Computed values

With HSE06, we obtain for a Cu interstitial defect in orthorhombic lead zirconate a distance between Cu and its nearest neighbor O in the +3 charge state of 1.82 Å, a distance between Cu and its nearest neighbor O in the +2 charge state of 1.95 Å, a distance between Cu and its nearest neighbor O in the +1 charge state of 1.93 Å and a distance between Cu and its nearest neighbor O in the -1 charge state of 2.06 Å.
Calculations on interstitial Cu in rhombohedral LaAlO3 [R-3c] with DD-RSH-CAM yield a distance between Cu and its nearest neighbor O in the +3 charge state of 1.78 Å, a distance between Cu and its nearest neighbor O in the +2 charge state of 1.88 Å, a distance between Cu and its nearest neighbor O in the +1 charge state of 1.94 Å and a distance between Cu and its nearest neighbor O in the 0 charge state of 2.01 Å.